Computed values

PET-OMAD-S (machine-learned potential) run on tetragonal Ga₄InAs₅ (space group I4̄m2, No. 119) finished: c44 = 43.57 GPa, Poisson's ratio (Voigt–Reuss–Hill average) = 0.270, Vickers hardness H_V from an empirical formula = 4.995 GPa, polycrystalline longitudinal sound velocity = 4.421 km/s, v_t (polycrystal) = 2.483 km/s, Debye temperature (elastic) = 286.1 K
PET-OMat-S (machine-learned potential) run on tetragonal Hf₃Zn₂Ga (space group P4/mmm, No. 123) finished: c44 = 72.48 GPa, Poisson's ratio (Voigt–Reuss–Hill average) = 0.327, polycrystalline longitudinal sound velocity = 3.812 km/s, v_t (polycrystal) = 1.933 km/s, Debye temperature (elastic) = 245.3 K
HSE12s run on hexagonal AgNi₂Cu₃ (space group P6/mmm, No. 191) finished: c44 = 45.72 GPa, Poisson's ratio (Voigt–Reuss–Hill average) = 0.305, polycrystalline longitudinal sound velocity = 4.606 km/s, v_t (polycrystal) = 2.438 km/s, Debye temperature (elastic) = 342.1 K
PET-MAD-S 1.6 (machine-learned potential) run on SrAgSi (space group I-4m2) finished: c44 = 25.69 GPa, Poisson's ratio (Voigt–Reuss–Hill average) = 0.300, polycrystalline longitudinal sound velocity = 4.210 km/s, v_t (polycrystal) = 2.249 km/s, Debye temperature (elastic) = 255.2 K
r2SCAN run on tetragonal ZrAuLi (space group I4mm, No. 107) finished: c44 = 31.80 GPa, Poisson's ratio (Voigt–Reuss–Hill average) = 0.388
SevenNet-0 (machine-learned potential) run on tetragonal HfZrMoGa (space group P4mm, No. 99) finished: c44 = 33.62 GPa, Poisson's ratio (Voigt–Reuss–Hill average) = 0.419, polycrystalline longitudinal sound velocity = 4.166 km/s, v_t (polycrystal) = 1.558 km/s, Debye temperature (elastic) = 196.9 K
PET-OMat-S (machine-learned potential) run on trigonal SnC₆Si (space group P3m1, No. 156) finished: c44 = 74.16 GPa, Poisson's ratio (Voigt–Reuss–Hill average) = 0.298, polycrystalline longitudinal sound velocity = 8.245 km/s, v_t (polycrystal) = 4.422 km/s, Debye temperature (elastic) = 696.2 K
PET-OMat-S+D3(BJ) (machine-learned potential) run on trigonal GaPSiSe (space group P3m1, No. 156) finished: c44 = 15.85 GPa, Poisson's ratio (Voigt–Reuss–Hill average) = 0.191
PET-OMAD-S (machine-learned potential) run on rhombohedral KNa₂Au₃Sb₂ (space group R3̄m, No. 166) finished: c44 = 18.31 GPa, highest zone-center phonon frequency of the computed cell = 198.9 cm⁻¹, Poisson's ratio (Voigt–Reuss–Hill average) = 0.291, polycrystalline longitudinal sound velocity = 2.562 km/s, v_t (polycrystal) = 1.391 km/s, Debye temperature (elastic) = 156.8 K
PET-OMat-S (machine-learned potential) run on tetragonal HfRhPtAl (space group I4̄m2, No. 119) finished: c44 = 70.02 GPa, Poisson's ratio (Voigt–Reuss–Hill average) = 0.403
PET-OMAD-S (machine-learned potential) run on rhombohedral Ge₅SSe₂Te₂ (space group R3m, No. 160) finished: c44 = 34.52 GPa, Poisson's ratio (Voigt–Reuss–Hill average) = 0.254, polycrystalline longitudinal sound velocity = 3.626 km/s, v_t (polycrystal) = 2.083 km/s, Debye temperature (elastic) = 242.2 K
PET-MAD-S 1.6 (machine-learned potential) run on tetragonal Ga₂AlPBi₂ (space group I4̄m2, No. 119) finished: c44 = 38.59 GPa, Poisson's ratio (Voigt–Reuss–Hill average) = 0.258, polycrystalline longitudinal sound velocity = 3.831 km/s, v_t (polycrystal) = 2.188 km/s, Debye temperature (elastic) = 238.8 K
MACE-MPA-0 (machine-learned potential) run on tetragonal CeAgO (space group P4/nmm, No. 129) finished: c44 = 21.62 GPa, Poisson's ratio (Voigt–Reuss–Hill average) = 0.291, polycrystalline longitudinal sound velocity = 3.810 km/s, v_t (polycrystal) = 2.068 km/s, Debye temperature (elastic) = 251.7 K
r2SCAN run on trigonal Pt₂CdB (space group P3̄m1, No. 164) (remark: doubtful: it relaxed to a cell whose proportions differ from the given one's by over 8%) finished: c44 = 26.01 GPa, free-carrier plasma energy averaged over all directions = 5.599 eV, intraband plasma frequency ω_p (E ∥ ab) = 5.370 eV, Drude plasma energy ħω_p along the c axis = 6.030 eV, direction-averaged ρλ = 12.11 10⁻¹⁶ Ω m², basal-plane resistivity scaling figure of merit (ρ_0λ) = 12.23 10⁻¹⁶ Ω m²
PET-MAD-S 1.6 (machine-learned potential) run on K2Mg2PAs (space group P4mm) finished: c44 = 16.45 GPa, Poisson's ratio (Voigt–Reuss–Hill average) = 0.211, polycrystalline longitudinal sound velocity = 4.907 km/s, v_t (polycrystal) = 2.969 km/s, Debye temperature (elastic) = 330.4 K
PET-MAD-S 1.6 (machine-learned potential) run on trigonal GaAl₂BSb₄ (space group P3m1, No. 156) finished: c44 = 28.90 GPa, Poisson's ratio (Voigt–Reuss–Hill average) = 0.251, Vickers hardness H_V from an empirical formula = 5.135 GPa, polycrystalline longitudinal sound velocity = 4.580 km/s, v_t (polycrystal) = 2.639 km/s, Debye temperature (elastic) = 292.9 K
PET-OMat-S (machine-learned potential) run on tetragonal TaIn₃ (space group I4/mmm, No. 139) finished: c44 = 34.18 GPa, Poisson's ratio (Voigt–Reuss–Hill average) = 0.299, polycrystalline longitudinal sound velocity = 3.703 km/s, v_t (polycrystal) = 1.983 km/s, Debye temperature (elastic) = 237.5 K
SevenNet-0 (machine-learned potential) run on Hf3Si4C7 (space group R3m) finished: c44 = 32.42 GPa, Poisson's ratio (Voigt–Reuss–Hill average) = 0.357, polycrystalline longitudinal sound velocity = 6.298 km/s, v_t (polycrystal) = 2.973 km/s, Debye temperature (elastic) = 427.8 K
AM05 run on cubic NaAgTe (space group F4̄3m, No. 216) finished: c44 = 12.88 GPa, Poisson's ratio (Voigt–Reuss–Hill average) = 0.332, polycrystalline longitudinal sound velocity = 2.983 km/s, v_t (polycrystal) = 1.497 km/s, Debye temperature (elastic) = 167.2 K
PET-MAD-S 1.6+D3(BJ) (machine-learned potential) run on hexagonal Rb₂AgAuSe₂ (space group P6̄m2, No. 187) finished: c44 = 16.26 GPa, Poisson's ratio (Voigt–Reuss–Hill average) = 0.269, polycrystalline longitudinal sound velocity = 3.181 km/s, v_t (polycrystal) = 1.789 km/s, Debye temperature (elastic) = 193.6 K
Stillinger-Weber (force field) run on trigonal Cd₃HgZn₂Se₆ (space group P3m1, No. 156) finished: c44 = 21.97 GPa, Poisson's ratio (Voigt–Reuss–Hill average) = 0.296, polycrystalline longitudinal sound velocity = 3.923 km/s, v_t (polycrystal) = 2.112 km/s, Debye temperature (elastic) = 237.1 K
MACE-MPA-0 (machine-learned potential) run on rhombohedral Sr₂LaTaO₆ (space group R3̄, No. 148) finished: c44 = 44.64 GPa, highest zone-center phonon frequency of the computed cell = 729.1 cm⁻¹, Poisson's ratio (Voigt–Reuss–Hill average) = 0.309, polycrystalline longitudinal sound velocity = 5.463 km/s, v_t (polycrystal) = 2.872 km/s, Debye temperature (elastic) = 382.6 K
PBEsol run on rhombohedral In₃Ga₂AsSb₄ (space group R3m, No. 160) finished: c44 = 21.57 GPa, Poisson's ratio (Voigt–Reuss–Hill average) = 0.288, Vickers hardness H_V from an empirical formula = 3.554 GPa, polycrystalline longitudinal sound velocity = 3.747 km/s, v_t (polycrystal) = 2.046 km/s, Debye temperature (elastic) = 216.5 K
PBEsol run on trigonal CrCdGaF₆ (space group P312, No. 149) finished: c44 = 10.21 GPa, maximum atom-resolved spin moment = 2.708 Bohr magnetons, Poisson's ratio (Voigt–Reuss–Hill average) = 0.370, polycrystalline longitudinal sound velocity = 3.423 km/s, v_t (polycrystal) = 1.554 km/s, Debye temperature (elastic) = 210.1 K
PBEsol run on SrBaSi (space group P42/mmc) finished: c44 = 8.72 GPa, Poisson's ratio (Voigt–Reuss–Hill average) = 0.287, polycrystalline longitudinal sound velocity = 3.386 km/s, v_t (polycrystal) = 1.850 km/s, Debye temperature (elastic) = 182.5 K
MACE-MPA-0 (machine-learned potential) run on tetragonal Ti₄TaRu₃Al₂ (space group P4mm, No. 99) finished: c44 = 75.59 GPa, Poisson's ratio (Voigt–Reuss–Hill average) = 0.327, polycrystalline longitudinal sound velocity = 5.459 km/s, v_t (polycrystal) = 2.769 km/s, Debye temperature (elastic) = 371.4 K
PBEsol run on trigonal Cd₄Hg₂STe₅ (space group P3m1, No. 156) finished: c44 = 11.95 GPa, Poisson's ratio (Voigt–Reuss–Hill average) = 0.356, polycrystalline longitudinal sound velocity = 3.077 km/s, v_t (polycrystal) = 1.453 km/s, Debye temperature (elastic) = 152.3 K
PET-OMat-S+D3(BJ) (machine-learned potential) run on HgZn7S6Te2 (space group P3m1) finished: c44 = 21.18 GPa, Poisson's ratio (Voigt–Reuss–Hill average) = 0.321, polycrystalline longitudinal sound velocity = 4.309 km/s, v_t (polycrystal) = 2.211 km/s, Debye temperature (elastic) = 261.9 K
PET-OMAD-S (machine-learned potential) run on tetragonal SrMg₂Sn₂ (space group I4/mmm, No. 139) finished: c44 = 19.49 GPa, Poisson's ratio (Voigt–Reuss–Hill average) = 0.282, polycrystalline longitudinal sound velocity = 3.796 km/s, v_t (polycrystal) = 2.092 km/s, Debye temperature (elastic) = 230.4 K
PET-OMat-S (machine-learned potential) run on Ta2NbSi2 (space group P4/mbm) finished: c44 = 113.7 GPa, highest zone-center phonon frequency of the computed cell = 444.5 cm⁻¹, alloy formation enthalpy from the P4/mbm parent compounds Nb₃Si₂ and Ta₃Si₂ = 23.48 meV/atom, Poisson's ratio (Voigt–Reuss–Hill average) = 0.293, polycrystalline longitudinal sound velocity = 5.488 km/s, v_t (polycrystal) = 2.968 km/s
LDA run on hexagonal AlB₂ (space group P6/mmm, No. 191) (remark: doubtful) finished: c44 = 63.00 GPa
PET-OMat-S (machine-learned potential) run on AuInBi (space group P63mc) finished: c44 = 9.24 GPa, Poisson's ratio (Voigt–Reuss–Hill average) = 0.397, polycrystalline longitudinal sound velocity = 2.508 km/s, v_t (polycrystal) = 1.035 km/s, Debye temperature (elastic) = 115.2 K